intermetallic Ni<sub>6</sub>RuZn (P4/mmm) by DFT (r2SCAN) => shear modulus 94 GPa, Young's modulus 245 GPa
lithium copper sulfide (Li<sub>5</sub>CuS<sub>3</sub>) (I-4m2) by hybrid DFT (HSE06) => average volume per atom 14.9 Å^3/atom